First-principles data

Compound; Symmetry; System; Theory; Result
Pt2GeSi; Pmc21; (010) surface, 6.1 Å film; AM05; near-Fermi-level density of states (DOS, window half-width ≈ 0.2 eV) 0.557 states/eV per atom
CoFe; -; (010) film, about 10 Å thick ({110} on the underlying cubic axes), with Ru for the outermost Fe; GGA-PBEsol; "near-Fermi-level density of states (DOS, window half-width ≈ 0.2 eV) 1.245 states/eV per atom; electron spin polarization in an energy window around E_F -36.25 %; maximum local spin moment 2.566 μB"